{"formula": "(110)-oriented tetragonal Cs9MgAs8Cl7 surface", "sg": "#111", "xc": "r2SCAN+rVV10", "remark": "perhaps lowered by a distortion", "specific surface energy [J m⁻²]": 0.12}
{"formula": "CuHg(SeO3)2", "sg": "P21/c", "xc": "r²SCAN", "maximum magnetic moment on an individual atom [Bohr magnetons]": 0.68, "saturation magnetisation μ_0M_s [T]": 0.00, "magnetic energy difference ΔE = E_other − EFM (lowest-energy other order) [meV per magnetic atom]": -2}
{"formula": "MnRe2O6", "sg": "P-31m", "xc": "r²SCAN", "net magnetization [Bohr magnetons per atom]": 0.00}
{"formula": "Mo2O5", "sg": "C2/c", "xc": "r2SCAN+U", "maximum magnetic moment on an individual atom [Bohr magnetons]": 1.52, "saturation magnetisation μ_0M_s [T]": 0.00, "magnetic energy difference ΔE = E_other − EFM (lowest-energy other order) [meV per magnetic atom]": -4.3}
{"formula": "MgCN2", "sg": "I-42d", "xc": "a fit to the RPA's screening (on r2SCAN's bands)", "inverse screening length [Å⁻¹]": 1.31}
{"formula": "(101)-oriented orthorhombic NbRe2Rh5 surface", "sg": "#59", "xc": "r²SCAN", "E_vac − EF [eV]": 4.37}
{"formula": "tetragonal MnCoIr2", "sg": "#123", "xc": "r²SCAN", "enthalpy of formation [eV atom⁻¹]": -0.15}
{"formula": "monoclinic NiFeNbO4F2", "sg": "#6", "xc": "r2SCAN+U", "density ρ [g/cc]": 5.09, "energy above the convex hull of competing phases [meV/atom]": 34}
{"formula": "orthorhombic CuSc3O6", "sg": "#65", "xc": "r²SCAN", "computed energy gap [eV]": 0.94}
{"formula": "tetragonal NaCoTaO4", "sg": "#91", "xc": "r2SCAN+U", "density ρ [g/cc]": 6.43, "energy above the convex hull of competing phases [meV/atom]": 65}
{"formula": "orthorhombic K2Mg3Pb2", "sg": "#72", "xc": "r2SCANh", "net magnetization [Bohr magnetons per atom]": 0.00}
{"formula": "orthorhombic NiPtS2", "sg": "#53", "xc": "HSE", "net magnetization [Bohr magnetons per atom]": 0.00}